## monoclinic Pt₃Zn₈ (C2/m, No. 12)
r²SCAN results
σ_abs/V for a small spherical nanoparticle in water at λ = 400–700 nm: 16 μm²/μm³
σ_abs/V for a small spherical nanoparticle in water at λ = 700–1350 nm: 4.5 μm²/μm³

## tetragonal LaTa₂Ru₂ (I4/mmm, No. 139)
r²SCAN results
σ_abs/V for a small spherical nanoparticle in water at λ = 400–700 nm: 11 μm²/μm³
σ_abs/V for a small spherical nanoparticle in water at λ = 700–1350 nm: 5.3 μm²/μm³

## tetragonal Ti₂VZn (P4/mmm, No. 123)
r²SCAN results
σ_abs/V for a small spherical nanoparticle in water at λ = 400–700 nm: 12 μm²/μm³
σ_abs/V for a small spherical nanoparticle in water at λ = 700–1350 nm: 5.0 μm²/μm³

## tetragonal Rh₄Pt₄In (I4/mmm, No. 139)
r²SCAN results
σ_abs/V for a small spherical nanoparticle in water at λ = 400–700 nm: 12 μm²/μm³
σ_abs/V for a small spherical nanoparticle in water at λ = 700–1350 nm: 2.6 μm²/μm³

## hexagonal Nb₄C₃S (P6₃/mmc, No. 194)
r²SCAN results
σ_abs/V for a small spherical nanoparticle in water at λ = 400–700 nm: 16 μm²/μm³
σ_abs/V for a small spherical nanoparticle in water at λ = 700–1350 nm: 3.5 μm²/μm³

## Y2Cu3Ga (Fmmm)
r²SCAN results
σ_abs/V for a small spherical nanoparticle in water at λ = 400–700 nm: 35 μm²/μm³
σ_abs/V for a small spherical nanoparticle in water at λ = 700–1350 nm: 3.8 μm²/μm³

## tetragonal CeNi₂P₂ (I4/mmm, No. 139)
r²SCAN results
σ_abs/V for a small spherical nanoparticle in water at λ = 400–700 nm: 18 μm²/μm³
σ_abs/V for a small spherical nanoparticle in water at λ = 700–1350 nm: 5.1 μm²/μm³

## tetragonal Mg₆RhPd (I4/mmm, No. 139)
r²SCAN results
σ_abs/V for a small spherical nanoparticle in water at λ = 400–700 nm: 16 μm²/μm³
σ_abs/V for a small spherical nanoparticle in water at λ = 700–1350 nm: 4.0 μm²/μm³